Computed values

F-covered anatase TiO2(101) surface with 5.2 nm⁻² terminal and 5.2 nm⁻² bridging F, Mo atom (in Cl2MoO2; bonded to 2 O and 2 Cl, and to 2 F of the surface) of reacted MoO2Cl2 (turned into Cl2FMoO2 (with F from the slab, on F and Ti)), coverage 0.86 per nm² by r2SCAN+rVV10 (remark: other products may be lower) => d_min(Mo–O) 1.65 Å, longest Mo-O bond distance 2.04 Å, d_min(Mo–Cl) 2.25 Å, longest Mo-Cl bond distance 2.26 Å, closest Mo–F contact distance to the surface 1.86 Å, longest adsorbate–surface Mo–F bond 2.38 Å